Simulation summary

With LAK ΔSCF on r2SCAN geometries, we obtain for a Ga atom (with a share of the trapped electrons; neighbours O at 1.84, 1.93 and 2.00 Å; nearest metal Zn at 2.55 Å; 1.54 Å from the defect) at an O vacancy (charge 0; the missing O was bonded to 2 Ga and 2 Zn; nearest metals Ga at 1.5 Å, Zn at 1.8 Å, Zn at 1.9 Å, Ga at 2.4 Å and Zn at 3.5 Å) in InGaZnO$_4$ quenched into the amorphous state at 3 K ps⁻¹ (remark: not checked against measurements; a learned potential made the glass) a core-level Ga 2p binding-energy shift (relative to its element's mean in the defect-free film) of -0.31 eV.